Calculated properties

Compound  Space group  Method  Result
orthorhombic La₄C₅  Pbam  r²SCAN  avg. Bader charge (La) 1.55 e; avg. Bader charge (C) -1.24 e
VMoP2  Imm2  r²SCAN  avg. Bader charge (V) 1.16 e; avg. Bader charge (Mo) 0.77 e; avg. Bader charge (P) -0.97 e
monoclinic Ni₃Pd₂Cu  C2/m  r²SCAN  avg. Bader charge (Ni) 0.11 e; avg. Bader charge (Pd) -0.26 e; avg. Bader charge (Cu) 0.19 e
hexagonal BaRh₂Ga₉  P6/mmm  r²SCAN  avg. Bader charge (Ba) 1.27 e; avg. Bader charge (Rh) -1.13 e; avg. Bader charge (Ga) 0.11 e
AgMnSnSe4  Imma  r²SCAN  avg. Bader charge (Ag) 0.35 e; avg. Bader charge (Mn) 1.20 e; avg. Bader charge (Sn) 1.36 e; avg. Bader charge (Se) -0.73 e
EuRu2P2  I4/mmm  r²SCAN  avg. Bader charge (Eu) 1.42 e; avg. Bader charge (Ru) -0.18 e; avg. Bader charge (P) -0.53 e
tetragonal SrRhAgAs  P4/nmm  r²SCAN  avg. Bader charge (Sr) 1.36 e; avg. Bader charge (Rh) -0.30 e; avg. Bader charge (Ag) -0.47 e; avg. Bader charge (As) -0.59 e
tetragonal MnPd₆Au  P4/mmm  r²SCAN  avg. Bader charge (Mn) 0.99 e; avg. Bader charge (Pd) -0.14 e; avg. Bader charge (Au) -0.17 e